Calculated properties

According to ωB97M-V/SMD//B3LYP-D4, the aqueous cleavage of the Y-O bond of YF2(H2O)-OY(OH)2(H2O) (a cluster model of Y2O3) by HF (3 further explicit waters, etchant at 1 mol/L, a path on which the metal first binds the new group) (remark: this method missed its lab check; includes the metal's uptake of water; the metal may hold too few waters; forms with a further bridge, which can be much lower, were left out) has an electronic energy of the intermediate (bond intact, new non-water ligand on the metal) relative to separated reactants of -204.1 kJ mol⁻¹ and a relative electronic energy of TS2 (Y-O scission, separated reactants as zero) of -155.1 kJ mol⁻¹.

At the ωB97M-V/SMD//B3LYP-D4 level, the aqueous cleavage of the Si-Cl bond of Si(SiH3)3-Cl (a cluster model of silicon after a halogen's etch) by HO2⁻ (keeping its O-O bond) (3 added explicit waters, c(etchant) = 1 mol/L, along the associative path) (remark: this method missed its lab check) shows an electronic energy change on forming the intermediate adduct from the isolated reactants of -124.9 kJ mol⁻¹.